[DFT-PBEsol] HgGeSe(11-20) surface in P3m1, No. 156, slab thickness = 7.9 Å: surface energy σ = 0.27 J/m^2
[AM05] Ta4NbW11 in P-4m2, Hf substituting for W (site 2 of 7), 9.09% Hf: electronic DOS in a window of about ±0.4 eV centered on the Fermi energy = 0.639 states/eV per atom
[DFT-HSE06] Pt6ScMg8(11-20) surface in R-3, No. 148, slab thickness = 7.7 Å: theoretical E_gap = 0.00 eV
[DFT-r2SCAN] In5Ni2Zr(100) surface in I4/mmm, No. 139, slab thickness = 6.5 Å: work function φ = 4.28 eV
[DFT-HSE06] BiInS2(010) surface in P21/m, No. 11, slab thickness = 11.1 Å: EA = 4.52 eV
[mBEEF] Pt12VNbTi2 in I4/mmm, No. 139 (remark: doubtful: the cell isn't fully relaxed): electronic DOS in a window of about ±0.4 eV centered on the Fermi energy = 0.655 states/eV per atom, spin polarization near EF = 46.01 %, largest atomic spin magnetic moment = 2.021 Bohr magnetons, E_mix (ref. TiVPt6 and TiNbPt6, both P4/mmm) = -5.907 meV per atom
[r2SCAN+rVV10] Ni3PtCo3(0001) surface in P63/m, No. 176, slab thickness = 4.1 Å: net magnetization = 1.24 μB per atom
[DFT-PBEsol] NbFeSr2O6 in P21/c, No. 14, neutral strontium vacancy (V(Sr)), supercell of 40 atoms (remark: not the ground state; doubtful: the moment doesn't fit the electron count, so bands are partly filled on this k-mesh): net magnetic moment of the simulation cell (spin only) = 13.26 Bohr magnetons, largest atomic spin magnetic moment = 2.784 Bohr magnetons
[optB86b-vdW] AgYSe2 in P-3m1, No. 164 (remark: doubtful: it includes the strain energy of another functional's geometry): formation energy from the elements = -1.22 eV atom⁻¹
[DFT-r2SCAN] PdNiTiSiGe in Imm2, No. 44: atomic volume = 14.6 Å³/atom
[DFT-r2SCAN] Co6ScGe6(10-11) surface in P6/mmm, No. 191, slab thickness = 7.5 Å: surface energy σ = 1.69 J/m^2
[DFT-HSE06] FeTeSe in P2/m, No. 10: theoretical largest Eg near the Fermi energy = 0.380 eV, theoretical energy of the lowest unoccupied state relative to the highest occupied state = 0.380 eV
[HSE03] TaCoBaO5(010) surface in C2/c, No. 15, slab thickness = 9.5 Å: net magnetization = 0.50 μB per atom
[DFT-PBEsol] Ag2Pt3 in P-3m1, No. 164: atomic volume = 15.5 Å³/atom
[N12] TiPt4S3Se7 in P3m1, neutral Se-on-Pt antisite (site 1 of 4), 45-atom cell, from the pure elements (remark: doubtful: it includes the strain energy of another functional's geometry): E_f = 1.64 eV
[DFT-r2SCAN] ZrSc3 in P-6m2, No. 187, zirconium-site niobium (Nb(Zr)), 1-in-9 replacement: ΔE_sub = 0.51 eV
[optB88-vdW] Ta2NbNi3Al6 in Cm, neutral Ni vacancy (next to 4 Al, 3 Ni and 4 Ta), 36-atom cell: electronic DOS in a window of about ±0.4 eV centered on the Fermi energy = 0.664 states/eV per atom
[LAK] rutile-type RuO2, ruthenium-site zirconium (Zr(Ru)), 1-in-8 replacement (remark: doubtful: it includes the strain energy of another functional's geometry): ΔE_sub = -6.02 eV
[DFT-PBEsol] ordered Rb₁.₅K₀.₅NaBi in No. 156, neutral K on the Rb site (next to 4 Bi, 3 Na and 4 Rb), 32-atom cell, chemical potentials of the pure elements: E_f = -0.02 eV
[PET-OMAD-S (machine-learned potential)] Zn2AgBa(11-20) surface in R3m, No. 160, slab thickness = 6.7 Å: surface energy σ = 0.62 J/m^2
[DFT-r2SCAN] Ca3Cu2 in P4/mbm, Na substituting for Ca (6-fold site), 1 in 18: ΔE_sub = 0.71 eV
[DFT-r2SCAN] HfZr2Pd in P4/mmm, Cu substituting for Pd, 1 in 8: electronic DOS in a window of about ±0.4 eV centered on the Fermi energy = 0.898 states/eV per atom
[DFT-HSE06] TiCoScSi2 in C2/m, No. 12: electronic DOS in a window of about ±0.4 eV centered on the Fermi energy = 0.359 states/eV per atom
[DFT-HSE06] Ta2WMoN4 in P2/m, Hf substituting for Ta (site 2 of 2), 1 in 8: electronic DOS in a window of about ±0.4 eV centered on the Fermi energy = 0.294 states/eV per atom
[vdW-DF3-opt2] CoRhMgSi(110) surface in F-43m, No. 216, slab thickness = 6.2 Å: work function φ = 4.45 eV
[DFT-HSE06] keithconnite (Pd20Te7), tellurium-site boron (B(Te)) (12-fold site), 1-in-7 replacement: electronic DOS in a window of about ±0.4 eV centered on the Fermi energy = 0.345 states/eV per atom
[AM05] AlMg6O8 in Fm-3m, No. 225, neutral oxygen vacancy (V(O)) (5-fold site), 60-atom supercell, referenced to the pure elements (remark: doubtful: it includes the strain energy of another functional's geometry): E_f = 0.71 eV
[DFT-r2SCAN] Rh3MnMg2 in P4/mmm, No. 123, magnesium-site zinc (Zn(Mg)), 1-in-8 replacement: electronic DOS in a window of about ±0.4 eV centered on the Fermi energy = 0.673 states/eV per atom, net magnetic moment of the simulation cell (spin only) = 0.091 Bohr magnetons, largest atomic spin magnetic moment = 3.910 Bohr magnetons
[DFT-PBEsol] NiPt2Fe4 in I4mm, No. 107: electronic DOS in a window of about ±0.4 eV centered on the Fermi energy = 1.038 states/eV per atom, spin polarization near EF = -8.51 %, largest atomic spin magnetic moment = 2.735 Bohr magnetons
[DFT (LDA)] HfTe(11-20) surface in P-6m2, No. 187, slab thickness = 7.4 Å: valence band maximum below the vacuum level = 3.89 eV
[DFT (LDA)] Bi2AsTe in R-3m, (10-10) surface, 6.5 Å film: theoretical E_gap = 0.00 eV
[DFT-r2SCAN] Co3CrMg2S8 in R-3m, No. 166 (remark: not the ground state): unit cell dimension a = 6.968 Å, length of lattice vector c = 17.14 Å